Calculated properties

| Crystal | Case | Functional | Remark | Quadrupole coupling C_Q of ⁶⁷Zn [MHz] | Field-gradient asymmetry η |
|---|---|---|---|---|---|
| amorphous InGaZnO4 | Zn atom (neighbours O at 1.95, 1.99, 2.04 and 2.09 Å; nearest metal Ga at 2.78 Å; 2.13 Å from the defect) at an O vacancy (charge +2; the missing O was bonded to 1 Ga and 3 Zn; nearest metals Zn at 2.1 Å, Zn at 2.6 Å, Zn at 2.7 Å, Ga at 2.9 Å and In at 3.5 Å) | HSE06 on r²SCAN geometries | such values missed their lab check; a learned potential made the glass | 22.4 | 0.31 |